| Formula | Case | Method | Remark | Result |
|---|---|---|---|---|
| anatase-type TiO₂ with Ge occupying 1 of the Ti sites in 16 formula units | stress-free, space group P-4m2, the ideal anatase cell's axes a ≤ b, single domain at 0 K and fixed strain | r²SCAN+rVV10 with PBEsol's Born charges and ε∞ | this method missed its lab check | isotropic average of the static dielectric tensor 41.7; static dielectric constant along a 49.7; static εr along b 49.7; c-axis static dielectric constant 25.8 |
| silicon-doped tetragonal HfO₂ (P42/nmc) at 12.5% cation substitution, dopants stacked in consecutive adjacent cation planes normal to the polar structure's c axis | stress-free, Hf28Si4O64 cell | r2SCAN meta-GGA | the same calculation in r2SCAN+rVV10 missed its lab check; the tetragonal cell is distorted, and is tetragonal only on average | mean static k value at fixed strain 27.4; smallest eigenvalue of the static εr tensor at zero strain change 17.5; middle eigenvalue of the static dielectric tensor at fixed strain 32.3; highest principal static k value at fixed strain 32.4 |
| monoclinic (P21/c) Hf0.5Zr0.5O2 with Al on 6.25% of the cation sites and compensating vacancies on 1.56% of the O sites | clamped to the polar phase's (111) plane at +3% biaxial strain, in its own lowest orientation, one quasi-random Hf15Zr15Al2O63 cell | r2SCAN meta-GGA | not checked against measurements | mean static k value at fixed strain 20.0; static εzz at fixed strain, z along the film normal, the long axis at about 55° and the twofold axis at about 55° to z, and z within the obtuse angle 19.1; ⟨ε∞⟩ 4.70; smallest eigenvalue of the static εr tensor at zero strain change 16.3; middle eigenvalue of the static dielectric tensor at fixed strain 20.0; highest principal static k value at fixed strain 23.6 |
| aluminum-doped monoclinic HfO₂, S.G. P21/c, 6.25% cation-site doping, O-site vacancies 1.56% compensating and 3.12% uncompensated | stress-free, one quasi-random Hf30Al2O61 cell | r²SCAN+rVV10 | not checked against measurements | mean static k value at fixed strain 17.0; ⟨ε∞⟩ 4.79; smallest eigenvalue of the static εr tensor at zero strain change 14.2; middle eigenvalue of the static dielectric tensor at fixed strain 17.5; highest principal static k value at fixed strain 19.3 |
| monoclinic (P21/c) ZrO2 with La on 6.25% of the cation sites and Ta on 6.25% of the cation sites | clamped to the polar phase's (001) plane at 0% biaxial strain, in its own lowest orientation, one quasi-random Zr28La2Ta2O64 cell | DFT (PBEsol) | not checked against measurements | mean static k value at fixed strain 22.0; static εzz at fixed strain, z along the film normal, the long axis along z and the twofold axis normal to z 17.9; ⟨ε∞⟩ 5.36; smallest eigenvalue of the static εr tensor at zero strain change 17.7; middle eigenvalue of the static dielectric tensor at fixed strain 23.7; highest principal static k value at fixed strain 24.8 |
| monoclinic P21/c Hf₀.₅Zr₀.₅O₂ doped with 12.5% Ti on the cation sites | clamped to the polar phase's (001) plane at +2% biaxial strain, in its own lowest orientation, one quasi-random Hf14Zr14Ti4O64 cell | DFT (PBEsol) | not checked against measurements | mean static k value at fixed strain 21.5; clamped out-of-plane static permittivity, with the long and twofold axes both in the film plane 25.2; ⟨ε∞⟩ 5.37; smallest eigenvalue of the static εr tensor at zero strain change 17.3; middle eigenvalue of the static dielectric tensor at fixed strain 21.9; highest principal static k value at fixed strain 25.3 |
| anatase-type TiO₂ with Sn occupying 1 of the Ti sites in 16 formula units | stress-free, space group P-4m2, the ideal anatase cell's axes a ≤ b, single domain at 0 K and fixed strain | DFT-LDA | the same calculation in r2SCAN+rVV10 missed its lab check | isotropic average of the static dielectric tensor 42.5; static dielectric constant along a 51.0; static εr along b 51.0; c-axis static dielectric constant 25.4 |
| monoclinic P21/c ZrO₂ doped with 6.25% Ce on the cation sites | clamped to the polar phase's (001) plane at -1% biaxial strain, in its own lowest orientation, one quasi-random Zr30Ce2O64 cell | DFT-LDA | not checked against measurements | mean static k value at fixed strain 19.7; static εzz at fixed strain, z along the film normal, the long axis along z and the twofold axis normal to z 16.7; ⟨ε∞⟩ 5.46; smallest eigenvalue of the static εr tensor at zero strain change 16.5; middle eigenvalue of the static dielectric tensor at fixed strain 20.6; highest principal static k value at fixed strain 22.1 |